DFT results

amorphous ternary oxide containing indium and zinc in a mole ratio of 5 to 1, O atom (of a hydroxyl; neighbours In at 2.17 Å (which has 6 O), In at 2.25 Å (6 O), In at 2.25 Å (5 O); H at 0.987 Å; 0.99 Å from the defect) at interstitial H (charge +1; as a hydroxyl; nearest metals In at 2.6 Å, In at 2.7 Å, In at 2.7 Å, In at 2.8 Å and In at 2.8 Å)
functional: r2SCAN ΔSCF
remark: a learned potential made the glass; without the cell's charged background, about 0.2 eV higher per unit of positive charge
core-level O 1s binding-energy shift (relative to its element's mean in the defect-free film): 1.63 eV

amorphous Al2O3 on amorphous InGaZn4O7, O atom (bonded to 3 Al at 1.73 to 1.96 Å; 5.4 Å into the amorphous Al2O3 from the interface) in a stack
functional: HSE06 ΔSCF
remark: atoms' shifts narrowly missed their lab check; one small model of the interface
core-level O 1s binding-energy shift (relative to the mean line inside the amorphous Al2O3): 0.08 eV

beta-Ga2O3 (C2/m), complex of hafnium at the gallium position and a gallium vacancy defect (HfGa–VGa), charge -2, on the Ga site with 4 O at 1.84 to 1.87 Å, atom: O with 3 Ga at 1.89 to 1.94 Å, 2.0 Å from the defect
functional: r2SCAN ΔSCF
remark: such values missed their lab check
core-level O 1s binding-energy shift (relative to the same site in the perfect crystal): -1.89 eV
core-level O 1s binding-energy shift (relative to the mean over O's sites in the perfect crystal): -1.78 eV
initial-state part of the O 1s shift (relative to the same site in the perfect crystal): -1.96 eV
final-state (screening) part of the O 1s shift (relative to the same site in the perfect crystal): 0.07 eV

amorphous Al2O3 on β-Ga2O3(-201), O atom (bonded to 1 H at 0.97 Å and 3 Al at 1.97 to 2.02 Å; bonded to the added H; 0.9 Å into the amorphous Al2O3 from the interface) at interstitial H (charge +1; 0.5 Å into the amorphous Al2O3 from the interface) in a stack
functional: HSE06 ΔSCF
remark: atoms' shifts narrowly missed their lab check; one small model of the interface; the glass has partly ordered; includes this model's interface dipole
core-level O 1s binding-energy shift (relative to the mean line inside the β-Ga2O3 without the defect): 2.58 eV

amorphous ternary oxide containing indium and gallium in a mole ratio of 2 to 1, O atom (neighbours In at 2.14 Å (which has 5 O), In at 2.20 Å (5 O), In at 2.25 Å (4 O), In at 2.40 Å (6 O); 2.35 Å from the defect) at an O vacancy holding one H (charge -1; as H on metal; the missing O was bonded to 2 In and 1 Ga; nearest metals Ga at 1.5 Å, In at 2.0 Å, In at 2.6 Å, In at 3.2 Å and Ga at 3.2 Å)
functional: r2SCAN ΔSCF
remark: not checked against measurements; a learned potential made the glass; it may ionize in a larger cell; metals trap two of the electrons, and in HSE06 such forms are almost never as stable as charge +1; without the cell's charged background, about 0.2 eV higher per unit of positive charge
core-level O 1s binding-energy shift (relative to its element's mean in the defect-free film): 0.05 eV

interface model of monoclinic HfO2(001) on a-SiO2, O atom (bonded to 2 Hf at 1.90 to 1.99 Å with an angle of 116°; 3.6 Å from the defect's centre; 0.2 Å into the monoclinic HfO2 from the interface) at Y on Hf's site (charge -1; 0.9 Å into the monoclinic HfO2 from the interface) in a stack
functional: r2SCAN ΔSCF on HSE06 geometries
remark: atoms' shifts narrowly missed their lab check; one small model of the interface
core-level O 1s binding-energy shift (relative to the same atom without the defect): -0.52 eV

a-In–Ga–Zn–O with cation ratio In:Ga:Zn = 1:3:6, O atom (of a hydroxyl; neighbours Zn at 2.02 Å (which has 4 O), Zn at 2.08 Å (4 O), In at 2.46 Å (5 O); H at 0.989 Å; 0.99 Å from the defect) at interstitial H (charge +1; as a hydroxyl; nearest metals Zn at 2.2 Å, Zn at 2.4 Å, Ga at 2.4 Å, In at 2.7 Å and Zn at 2.8 Å)
functional: LAK ΔSCF on r2SCAN geometries
remark: a learned potential made the glass; without the cell's charged background, about 0.2 eV higher per unit of positive charge
core-level O 1s binding-energy shift (relative to its element's mean in the defect-free film): 1.50 eV

amorphous Al2O3 with an amorphous ZrO2 overlayer, O atom (bonded to 4 Zr at 2.06 to 2.38 Å; 3.3 Å from the defect's centre; 2.6 Å into the amorphous ZrO2 from the interface) at interstitial H (charge +1; 2.4 Å into the amorphous ZrO2 from the interface) in a stack
functional: r2SCAN ΔSCF on HSE06 geometries
remark: atoms' shifts narrowly missed their lab check; one small model of the interface
core-level O 1s binding-energy shift (relative to the mean line inside the amorphous ZrO2 without the defect): 0.89 eV

a-In–Ga–Zn–O with cation ratio In:Ga:Zn = 2:1:2, O atom (neighbours Ga at 1.93 Å (which has 4 O), Ga at 1.93 Å (4 O), Zn at 2.00 Å (4 O), Zn at 2.05 Å (2 O); 2.86 Å from the defect) at an O vacancy with one H 2.2 Å away (charge -1; as H on metal; the missing O was bonded to 2 In and 1 Zn; the metals nearest to the vacant site are Zn at 1.7 Å, In at 2.0 Å, In at 2.4 Å, Zn at 2.9 Å and Ga at 3.5 Å)
functional: LAK ΔSCF on r2SCAN geometries
remark: not checked against measurements; a learned potential made the glass; metals trap two of the electrons, and in HSE06 such forms are almost never as stable as charge +1; without the cell's charged background, about 0.2 eV higher per unit of positive charge
core-level O 1s binding-energy shift (relative to its element's mean in the defect-free film): 1.06 eV

pristine hexagonal La2O3(0001), O atom (bonded to C, and to 2 La of the surface) of intact adsorbed acetic acid, adsorbate coverage of 0.83 per nm²
functional: HSE06 ΔSCF on r2SCAN+rVV10 geometries
remark: not checked against measurements; at best metastable, as a reacted form is lower; a little less sure, as it converged slowly
core-level O 1s binding-energy shift (relative to O bonded to C in gaseous AcOH): -3.34 eV

amorphous ternary oxide containing indium and zinc in a mole ratio of 1 to 2, O atom (neighbours Zn at 1.99 Å (which has 4 O), Zn at 2.09 Å (4 O), In at 2.10 Å (5 O), In at 2.25 Å (6 O); 1.68 Å from the defect) at an O vacancy (charge +2; the missing O was bonded to 2 In and 2 Zn; nearest metals Zn at 1.9 Å, In at 1.9 Å, Zn at 2.0 Å, In at 2.5 Å and Zn at 3.0 Å)
functional: r2SCAN ΔSCF
remark: not checked against measurements; a learned potential made the glass; without the cell's charged background, about 0.2 eV higher per unit of positive charge
core-level O 1s binding-energy shift (relative to its element's mean in the defect-free film): 0.48 eV

Al2O3/Ge(001) interface, O atom (bonded to 1 Ge at 1.84 Å and 2 Al at 1.85 to 1.92 Å; 1.8 Å from the defect's centre; 1.5 Å into the amorphous Al2O3 from the interface) at a Ge dangling bond (backed by three Ge) (charge +1; 0.3 Å into the Ge from the interface) in a stack
functional: PBEsol ΔSCF on HSE06 geometries
remark: atoms' shifts narrowly missed their lab check; one small model of the interface; includes a wider rearrangement of the stack; a final state kept from drawing electrons into an empty level
core-level O 1s binding-energy shift (relative to the same atom without the defect): 1.95 eV
initial-state part of the O 1s shift (relative to the same atom without the defect): 2.67 eV
final-state (screening) part of the O 1s shift (relative to the same atom without the defect): -0.72 eV

bare (110)-oriented tantalum surface, O atom (in ORu; bonded to Ru, and to 2 Ta of the surface) of reacted RuO4 (split into ORu (on Ta) and 3 × O (on Ta)), adsorbate coverage of 0.81 per nm²
functional: RPBE ΔSCF on r2SCAN+rVV10 geometries
remark: not checked against measurements; other products may be lower
core-level O 1s binding-energy shift (relative to O bonded to Ru in gaseous RuO4, after adding the adsorbate-free surface's work function): -3.92 eV

α-quartz GeO2 (P3121), F on O's site next to interstitial H, charge 0, atom: O with 2 Ge at 1.76 to 1.79 Å, 2.6 Å from the defect
functional: PBEsol ΔSCF on r2SCAN geometries
remark: such values missed their lab check
core-level O 1s binding-energy shift (relative to the perfect crystal): -0.34 eV

bare bixbyite Y2O3(111), O atom (bonded to Mo, and to Y of the surface) of intact adsorbed MoO2Cl2, coverage 0.52 per nm²
functional: PBEsol ΔSCF on r2SCAN+rVV10 geometries
remark: not checked against measurements; partly dissociated, with a bond stretched by over 18%; at best metastable, as a reacted form is lower; less sure, as electrons probably drifted into a level that the hole pulls down
core-level O 1s binding-energy shift (relative to O bonded to Mo in gaseous MoO2Cl2): -2.55 eV

HfO2-on-SiO2 dielectric stack on the (001) surface of silicon, O atom (bonded to 2 Si at 1.65 to 1.66 Å with an angle of 142°; 5.8 Å from the defect's centre; 0.1 Å into the Si from the Si/SiO2 interface at the channel's upper face) at interstitial H (charge 0; spin moment 1 μB; 1.4 Å into the amorphous SiO2 from the Si/SiO2 interface at the channel's upper face) in a stack
functional: HSE06 ΔSCF
remark: atoms' shifts narrowly missed their lab check; one small model of the interface; the mean of any spin-split line; includes this model's interface dipole
core-level O 1s binding-energy shift (relative to the mean line inside the amorphous SiO2 on the channel's upper face without the defect): -1.01 eV